Simulation summary

| Crystal | System | Method | Remark | Result |
|---|---|---|---|---|
| initially bare 4H-SiC(11-20), after adsorbing 11.2 H per nm² | 1.07 nm² cell | r2SCAN+rVV10 | - | mean Bader charge of added H bonded to 1 C 0.04 e; average H–C distance for added H with 1 bonded C neighbours 1.098 Å |
| β-Ga$_2$O$_3$ | complex of an iron-on-gallium substitution and a fluorine-on-oxygen substitution, charge 0, spin 2, on the O site with 3 Ga at a mean 1.91 Å and the Ga site with 6 O at a mean 2.00 Å, about C1 symmetry, nucleus: Fe with 5 O at 1.98 to 2.19 Å and 1 F at 2.26 Å, part of the defect and with the most spin | r2SCAN on HSE06 geometries | transition-metal guests' couplings missed their lab check; the orbital term is left out, and may be large | isotropic component of the ⁵⁷Fe A tensor -16.1 MHz; ⁵⁷Fe dipolar hyperfine parameter A$_{dip}$ (A∥ = A$_{iso}$ + 2A_dip) 5.40 MHz |
| amorphous Ga-Zn oxide (Ga:Zn = 1:1) | Ga atom (with a share of the trapped electrons; neighbours O at 1.90, 1.91 and 2.09 Å; nearest metal Zn at 2.52 Å; 1.62 Å from the defect) at an O vacancy (charge 0; the missing O was bonded to 2 Ga and 1 Zn; nearest metals Zn at 1.5 Å, Ga at 1.6 Å, Ga at 2.5 Å, Zn at 3.0 Å and Ga at 3.3 Å) | r2SCAN ΔSCF | not checked against measurements; a learned potential made the glass | core-electron binding energy shift ΔCEBE of Ga 2p from the Ga mean in the defect-free film -0.29 eV |
| HfO$_2$ on InGa$_3$Zn$_2$O$_8$ (both amorphous) | Ga atom (bonded to 3 O at 1.83 to 1.84 Å and 1 N at 1.87 Å; bonded to the added N; 6.8 Å into the amorphous InGa3Zn2O8 from the interface) at N on O's site with added H (charge 0; 4.9 Å into the amorphous InGa3Zn2O8 from the interface) in a stack | PBEsol ΔSCF on HSE06 geometries | atoms' shifts narrowly missed their lab check; one small model of the interface; includes a wider rearrangement of the stack | XPS binding-energy shift of Ga 2p from the same atom's defect-free value -0.61 eV; initial-state Ga 2p binding energy shift relative to the same atom in the defect-free structure -0.41 eV; contribution of final-state screening to the gallium 2p XPS shift compared with the same atom without the defect -0.20 eV |